First-principles data

Task: estimate the G0W0@ωB97X-D3(BJ)//ωB97X-D3(BJ) result for gaseous SnPhCl3 (name: trichloro(phenyl)tin) (remark: not checked against measurements).
Answer: ionization energy of occupied level 14, counted from the highest, degenerate levels grouped 18.0 eV, ionization energy of occupied level 15, counted from the highest, degenerate levels grouped 20.2 eV, ionization energy of occupied level 16, counted from the highest, degenerate levels grouped 24.1 eV, ionization energy of occupied level 17, counted from the highest, degenerate levels grouped 24.7 eV, ionization energy of occupied level 18, counted from the highest, degenerate levels grouped 25.5 eV and ionization energy of occupied level 19, counted from the highest, degenerate levels grouped 27.0 eV

Q: What does G0W0@ωB97X-D3(BJ)//ωB97X-D3(BJ) give for gaseous GaMe2(nPr) (name: dimethyl(propyl)gallium) (remark: not checked against measurements)?
A: The ionization energy of occupied level 14, counted from the highest, degenerate levels grouped is 25.2 eV and the ionization energy of occupied level 15, counted from the highest, degenerate levels grouped is 25.3 eV.

Task: estimate the G0W0@ωB97X-D3(BJ)//ωB97X-D3(BJ) result for gaseous AlMe3(py) (name: trimethyl(pyridine)aluminium) (remark: not checked against measurements).
Answer: ionization energy of occupied level 14, counted from the highest, degenerate levels grouped 20.7 eV, ionization energy of occupied level 15, counted from the highest, degenerate levels grouped 21.1 eV, ionization energy of occupied level 16, counted from the highest, degenerate levels grouped 21.6 eV, ionization energy of occupied level 17, counted from the highest, degenerate levels grouped 25.2 eV, ionization energy of occupied level 18, counted from the highest, degenerate levels grouped 26.2 eV and ionization energy of occupied level 19, counted from the highest, degenerate levels grouped 30.3 eV

Q: What does G0W0@ωB97X-D3(BJ)//ωB97X-D3(BJ) give for gaseous Al(C5Me5) (name: (pentamethylcyclopentadienyl)aluminium) (remark: not checked against measurements)?
A: The ionization energy of occupied level 14, counted from the highest, degenerate levels grouped is 22.8 eV, the ionization energy of occupied level 15, counted from the highest, degenerate levels grouped is 23.0 eV, the ionization energy of occupied level 16, counted from the highest, degenerate levels grouped is 24.4 eV and the ionization energy of occupied level 17, counted from the highest, degenerate levels grouped is 27.1 eV.

Task: estimate the G0W0@ωB97X-D3(BJ)//ωB97X-D3(BJ) result for gaseous Al(OH)(Me-amd)2 (name: bis(N,N'-dimethylacetamidinato)(hydroxo)aluminium) (remark: not checked against measurements).
Answer: ionization energy of occupied level 14, counted from the highest, degenerate levels grouped 15.6 eV, ionization energy of occupied level 15, counted from the highest, degenerate levels grouped 16.2 eV, ionization energy of occupied level 16, counted from the highest, degenerate levels grouped 16.4 eV, ionization energy of occupied level 17, counted from the highest, degenerate levels grouped 17.1 eV, ionization energy of occupied level 18, counted from the highest, degenerate levels grouped 17.5 eV and ionization energy of occupied level 19, counted from the highest, degenerate levels grouped 21.0 eV